{"compound": "PtPb2", "space_group": "#140", "system": "Bi_Pb, 1 in every 16 substituted", "method": "GGA-PBEsol", "average DOS within approximately ±0.4 eV of the Fermi level [states/eV per atom]": 0.474}
{"compound": "InSeO3F (001)", "space_group": "#2", "system": "film thickness 19.6 Å", "method": "HSE", "valence band maximum below the vacuum level [eV]": 7.95}
{"compound": "Rb4PbBr6", "space_group": "#167", "system": "neutral Va_Rb (6-fold site), 44-site supercell, all Δμ = 0 relative to the elemental phases", "method": "GGA-PBEsol", "formation enthalpy [eV]": 3.97}
{"compound": "Ra2VNbO6", "space_group": "Fm-3m", "method": "GGA-PBEsol", "remark": "not the ground state", "unit-cell parameter a [angstrom]": 8.105}
{"compound": "ScIn2N3", "space_group": "#164", "system": "Mg_Sc, 1 in every 4 substituted", "method": "r2SCAN+D3(BJ)", "ΔE_sub [eV]": 3.59}
{"compound": "Ba2ZrFeO6", "space_group": "#139", "system": "neutral Va_Ba, periodic cell with 30 atoms", "method": "GGA-PBEsol", "average DOS within approximately ±0.4 eV of the Fermi level [states/eV per atom]": 0.233, "DOS spin polarization near EF [%]": -93.66, "total spin magnetic moment of the cell [μB]": 8, "maximum spin magnetic moment on a single atom [μB]": 1.995}
{"compound": "Mg4IrPdGe2", "space_group": "P-6m2", "method": "HSE03", "average DOS within approximately ±0.4 eV of the Fermi level [states/eV per atom]": 0.160, "Hill shear modulus [GPa]": 58.42, "aggregate Young's modulus Y (VRH) [GPa]": 145.9, "c11 [GPa]": 214.4, "c12 [GPa]": 107.3, "c13 [GPa]": 30.38}
{"compound": "Bi3SbS2Te4", "space_group": "#6", "system": "Ge_Sb, 1 in every 4 substituted", "method": "SCAN", "remark": "doubtful: it includes the strain energy of another functional's geometry", "ΔE_sub [eV]": 0.34}
{"compound": "HgZn3S3Te", "space_group": "#156", "system": "P_Te, 1 in every 4 substituted", "method": "GGA-PBEsol", "remark": "doubtful: the moment doesn't fit the electron count, so bands are partly filled on this k-mesh", "total spin magnetic moment of the cell [μB]": 0.556, "maximum spin magnetic moment on a single atom [μB]": 0.082}
{"compound": "TiCl3", "space_group": "C2/c", "system": "sheet, 2 layers", "method": "HSE12s", "remark": "doubtful: the cells may differ in a second way, such as a distortion that only some of them made, so their differences needn't come from the stated change", "calculated Eg [eV]": 3.25}
{"compound": "Cs2SrSn2Se4", "space_group": "#12", "method": "GGA-PBEsol", "remark": "doubtful", "hole conductivity effective mass (directional harmonic mean) [m0]": 0.551}
{"compound": "Ti2SnO6", "space_group": "P-31m", "method": "r²SCAN", "conduction-band effective mass [m0]": 0.85}
{"compound": "V2Pt (001)", "space_group": "#69", "system": "film thickness 17.6 Å", "method": "LDA", "remark": "doubtful: it includes the strain energy of another functional's geometry", "surface energy σ [J/m^2]": 3.62}
{"compound": "Ga6P3As2Sb", "space_group": "#6", "system": "neutral Va_As (site 2 of 2), periodic cell with 24 atoms", "method": "r²SCAN", "remark": "doubtful", "total spin magnetic moment of the cell [μB]": 0.333, "maximum spin magnetic moment on a single atom [μB]": 0.038}
{"compound": "Mn4CuS8 (001)", "space_group": "#216", "system": "film thickness 13.8 Å", "method": "WC", "remark": "not the ground state", "work function [eV]": 5.34}
{"compound": "BaSrCu2Si2 (11-20)", "space_group": "#164", "system": "film thickness 4.1 Å", "method": "SG4", "calculated Eg [eV]": 0.00}
{"compound": "CsPdBr3", "space_group": "#15", "method": "LDA", "remark": "doubtful: it includes the strain energy of another functional's geometry", "ΔEf [eV atom⁻¹]": -1.24}
{"compound": "Pt2Ag3 (10-11)", "space_group": "#166", "system": "film thickness 9.6 Å", "method": "MS-PBEl", "work function [eV]": 4.68}
{"compound": "RbCsAu4P2", "space_group": "#22", "method": "GGA-PBEsol", "median optical excitation energy [eV]": 2.313}
{"compound": "Pd3In7", "space_group": "#229", "system": "Ni_Pd, 1 in every 12 substituted", "method": "r2SCAN+rVV10", "ΔE_sub [eV]": 0.96}
{"compound": "CdSnAsSb", "space_group": "#9", "system": "Ag_Cd, 1 in every 8 substituted", "method": "HSE", "calculated HOMO-LUMO gap [eV]": 0.000}
{"compound": "L12 TiPd3", "space_group": "#221", "system": "Ta_Ti, 1 in every 8 substituted", "method": "r2SCAN+D3(BJ)", "remark": "doubtful", "average DOS within approximately ±0.4 eV of the Fermi level [states/eV per atom]": 0.972}
{"compound": "Ra2LaOsO6", "space_group": "#225", "method": "GGA-PBEsol", "remark": "not the ground state", "B0 [GPa]": 137}
{"compound": "In5GaP2As4", "space_group": "P3m1", "system": "neutral Ga-on-In antisite (site 2 of 5), 36-atom cell", "method": "r²SCAN", "average outward breathing displacement of the defect's nearest neighbours [angstrom]": -0.140, "maximum change in position of a host atom [angstrom]": 0.163}
{"compound": "CaBi2RuO6", "space_group": "R3", "system": "neutral F interstitial, 30-atom cell", "method": "GGA-PBEsol", "average DOS within approximately ±0.4 eV of the Fermi level [states/eV per atom]": 0.317, "DOS spin polarization near EF [%]": -56.73, "total spin magnetic moment of the cell [μB]": 6.999, "maximum spin magnetic moment on a single atom [μB]": 1.345}
{"compound": "YBiO4 (001)", "space_group": "#13", "system": "film thickness 8.2 Å", "method": "mTASK", "calculated Eg [eV]": 2.37}
{"compound": "WNiP", "space_group": "P-62m", "method": "r²SCAN", "V/N [A^3/atom]": 12.2}
{"compound": "ZrSeTe", "space_group": "#8", "method": "r2SCAN+D3(BJ)", "V/N [A^3/atom]": 28.5}
{"compound": "Y3Ag2Al (110)", "space_group": "#123", "system": "film thickness 5.0 Å", "method": "r²SCAN", "average DOS within approximately ±0.2 eV of the Fermi level [states/eV per atom]": 1.288}
{"compound": "MgPb3S2Se2", "space_group": "#166", "method": "HSE", "unit-cell parameter a [angstrom]": 4.142, "c [angstrom]": 41.35, "crystallographic density Dx [g/cm3]": 7.038, "average nearest-neighbour interatomic distance [angstrom]": 2.916, "minimum interatomic distance [angstrom]": 2.744}
{"compound": "M-type lutetium tantalate", "system": "Re_Lu, 25% Re-doped", "method": "N12", "total spin magnetic moment of the cell [μB]": 2, "maximum spin magnetic moment on a single atom [μB]": 1.528}
{"compound": "Pb3Sn2HgSe6", "space_group": "#2", "system": "Al_Pb (site 2 of 2), 1 in every 9 substituted", "method": "GGA-PBEsol", "ΔE_sub [eV]": -0.22}